Computed values

1. ordered In$_{0.25}$Ga$_{0.75}$N (Cm): DFT-LDA reciprocal of the direction-averaged inverse hole effective mass 0.307 m₀
2. ordered Sn$_{0.5}$Ge$_{0.5}$S$_2$ (P2/m), [010]–[001] shear strain: +6.75%: PBE+D3(BJ) (remark: doubtful) reciprocal of the direction-averaged inverse hole effective mass 0.725 m₀
3. TiBiO$_3$ (Pm$\bar{3}$m): DFT (PBE) (remark: without LO-TO splitting) maximum zone-center phonon frequency (no LO-TO splitting) 503 1/cm
4. ordered Ga$_{0.8}$Al$_{0.2}$As (Cm): PBE0@PBE computed band-gap energy 1.7 eV [expt.: Ga0.8Al0.2As (alloy, F-43m): band gap 1.7 eV (film, host layers of quantum well solar cell)]